Computed values

| Compound | Symmetry | Functional | Formation energy [eV per atom] |
|---|---|---|---|
| Bi₃GdO₆ | Ia3̄ | r2SCAN meta-GGA | -1.8 |
| Cs₃F₁₂O₂₈V₁₃ | I4̄3m | r2SCAN meta-GGA | -2.7 |
| orthorhombic LaO₄Ta | - | r2SCAN meta-GGA | -3.5 |
| AlCoGe₂Te₆ | R3 | r²SCAN+rVV10 | -0.2 |
| GeOs₄Te₇ | R3 | r2SCAN meta-GGA | 0.0 |
| AcNi5 | P6/mmm | r2SCAN meta-GGA | -0.2 |
| Li2Cr2O7 | Pnma | r²SCAN+rVV10 | -2.0 |
| O₅SbV | C2/c | r2SCAN meta-GGA | -2.0 |
| ordered Ge₀.₅Si₀.₅O₂ | C222₁ | r²SCANh | -2.4 |
| N₂SnSr | R3̄m | r²SCAN+rVV10 | -0.5 |
| Te₄W₃ | R3̄ | r²SCAN+rVV10 | -0.1 |
| Li2MgZrO4 | I-4m2 | r2SCAN meta-GGA | -3.0 |
| Li2BaSr2Sc2O5Te2 | I4/mmm | r2SCAN meta-GGA | -2.8 |
| ordered K₀.₇₅Li₀.₂₅Si | P2₁3 | HSE06 hybrid DFT | -0.1 |
| Ba₂Be₂HfO₆ | R3̄m | r2SCAN meta-GGA | -3.2 |
| Hf2In2N | P63/mmc | r²SCAN+rVV10 | -0.9 |